Calculated properties

SrCo2P2O8 (space group P-1, no. 2) was studied in r2SCAN+U shifted to the HSE06 gap, where its direct optical absorption onset E_onset at 1 μm⁻¹ equals 5.14 eV, its calculated absorption onset relative to the band gap equals 0.32 eV, its direct optical absorption onset E_onset at 10 μm⁻¹ equals 6.47 eV, its α_dir(589 nm) equals 0.00 per μm and its maximum theoretical PV efficiency for a 0.5-micrometer-thick absorber (direct absorption only) equals 0.0 %.

Within r2SCAN shifted to the HSE06 gap, LuLiOSe (space group P4/nmm, no. 129) is found to have a direct optical absorption onset E_onset at 1 μm⁻¹ of 4.17 eV, a calculated absorption onset relative to the band gap of 0.80 eV, a direct optical absorption onset E_onset at 10 μm⁻¹ of 4.35 eV, an α_dir(589 nm) of 0.00 per μm and a maximum theoretical PV efficiency for a 0.5-micrometer-thick absorber (direct absorption only) of 0.0 %.

ThInNaCl6 (space group P-31c, no. 163) was studied in r2SCAN+rVV10 shifted to the HSE06 gap, where its direct optical absorption onset E_onset at 1 μm⁻¹ equals 4.66 eV, its calculated absorption onset relative to the band gap equals 0.35 eV, its direct optical absorption onset E_onset at 10 μm⁻¹ equals 4.91 eV, its α_dir(589 nm) equals 0.00 per μm and its maximum theoretical PV efficiency for a 0.5-micrometer-thick absorber (direct absorption only) equals 0.0 %.

Within r2SCAN+rVV10 shifted to the HSE06 gap, scandium thiophosphate (space group P21/c, no. 14) is found to have a direct optical absorption onset E_onset at 1 μm⁻¹ of 2.98 eV, a calculated absorption onset relative to the band gap of 0.21 eV, a direct optical absorption onset E_onset at 10 μm⁻¹ of 3.62 eV, an α_dir(589 nm) of 0.00 per μm and a maximum theoretical PV efficiency for a 0.5-micrometer-thick absorber (direct absorption only) of 5.1 %.

Na2SnGe2O8H2 (space group P-1, no. 2) was studied in r2SCAN shifted to the HSE06 gap, where its direct optical absorption onset E_onset at 1 μm⁻¹ equals 5.18 eV, its calculated absorption onset relative to the band gap equals 0.34 eV, its direct optical absorption onset E_onset at 10 μm⁻¹ equals 5.93 eV, its α_dir(589 nm) equals 0.00 per μm and its maximum theoretical PV efficiency for a 0.5-micrometer-thick absorber (direct absorption only) equals 0.0 %.

Within r2SCAN+rVV10 shifted to the HSE06 gap, EuIF (space group P4/nmm) is found to have a direct optical absorption onset E_onset at 1 μm⁻¹ of 3.46 eV, a calculated absorption onset relative to the band gap of 0.10 eV, a direct optical absorption onset E_onset at 10 μm⁻¹ of 3.88 eV, an α_dir(589 nm) of 0.00 per μm and a maximum theoretical PV efficiency for a 0.5-micrometer-thick absorber (direct absorption only) of 1.4 %.

VMg3I8 (space group R-3m, no. 166) was studied in r2SCAN+U+rVV10 shifted to the HSE06 gap, where its direct optical absorption onset E_onset at 1 μm⁻¹ equals 4.52 eV, its calculated absorption onset relative to the band gap equals 0.72 eV, its direct optical absorption onset E_onset at 10 μm⁻¹ equals 5.18 eV, its α_dir(589 nm) equals 0.00 per μm and its maximum theoretical PV efficiency for a 0.5-micrometer-thick absorber (direct absorption only) equals 0.0 %.

Sr2V2O7 (space group P-1) was studied in r2SCAN shifted to the HSE06 gap, where its direct optical absorption onset E_onset at 1 μm⁻¹ equals 4.66 eV, its calculated absorption onset relative to the band gap equals 0.14 eV, its direct optical absorption onset E_onset at 10 μm⁻¹ equals 4.93 eV, its α_dir(589 nm) equals 0.00 per μm and its maximum theoretical PV efficiency for a 0.5-micrometer-thick absorber (direct absorption only) equals 0.0 %.

Cd3(C4O4)2(OH)2 (space group C2/m, no. 12) was studied in r2SCAN+rVV10 shifted to the HSE06 gap, where its direct optical absorption onset E_onset at 1 μm⁻¹ equals 4.01 eV, its calculated absorption onset relative to the band gap equals 0.68 eV, its direct optical absorption onset E_onset at 10 μm⁻¹ equals 4.37 eV, its α_dir(589 nm) equals 0.00 per μm and its maximum theoretical PV efficiency for a 0.5-micrometer-thick absorber (direct absorption only) equals 0.3 %.

FeHfF6 (space group Immm) was studied in r2SCAN+U shifted to the HSE06 gap, where its direct optical absorption onset E_onset at 1 μm⁻¹ equals 4.36 eV, its calculated absorption onset relative to the band gap equals 0.29 eV, its direct optical absorption onset E_onset at 10 μm⁻¹ equals 5.32 eV, its α_dir(589 nm) equals 0.00 per μm and its maximum theoretical PV efficiency for a 0.5-micrometer-thick absorber (direct absorption only) equals 0.0 %.

Within r2SCAN+U+rVV10 shifted to the HSE06 gap, CrCoTlCl6 (space group C2, no. 5) is found to have a direct optical absorption onset E_onset at 1 μm⁻¹ of 3.48 eV, a calculated absorption onset relative to the band gap of 0.43 eV, a direct optical absorption onset E_onset at 10 μm⁻¹ of 4.37 eV, an α_dir(589 nm) of 0.00 per μm and a maximum theoretical PV efficiency for a 0.5-micrometer-thick absorber (direct absorption only) of 1.2 %.

Within r2SCAN shifted to the HSE06 gap, Y2W2O7(TeO3)2 (space group P-1) is found to have a direct optical absorption onset E_onset at 1 μm⁻¹ of 4.53 eV, a calculated absorption onset relative to the band gap of 0.06 eV, a direct optical absorption onset E_onset at 10 μm⁻¹ of 4.89 eV, an α_dir(589 nm) of 0.00 per μm and a maximum theoretical PV efficiency for a 0.5-micrometer-thick absorber (direct absorption only) of 0.0 %.